We ran r2SCAN+rVV10 on S (P3221, #154) and found that its compression modulus is 19 GPa. In the lab, S (orthorhombic, Fddd) shows a bulk modulus of 7.7 GPa.